DFT results

tetragonal MgLu2O4 (space group No. 139), pressure: 4.5 GPa
functional: DFT (LDA)
mean atomic volume: 10.6 Å3/atom

cubic HfNi4Sn (space group No. 216), +2% isotropic strain within the (001) plane
functional: DFT-r2SCAN
mean atomic volume: 13.6 Å3/atom

rhombohedral Sr6FeNi3O12 (space group No. 155)
functional: PBE+U
lattice parameter along the a axis: 9.646 Å
c: 10.86 Å

oP10-FeB4, +3% isotropic strain within the (010) plane
functional: DFT-PBE
density of states N(E) averaged over approximately EF ± 0.2 eV: 0.313 states/eV per atom